First-principles data

Al-substituting Cl at the [001] symmetric tilt Σ5 (310) grain boundary in CsCl-type IrAl, one solute atom per 0.85 nm²
functional: RPBE
remark: not checked against measurements; the solute relaxes over 1 Å off that site
ΔE$_{seg}$ for the lowest-energy segregation site, bulk IrAl substitutional reference (negative = attractive): -2.02 eV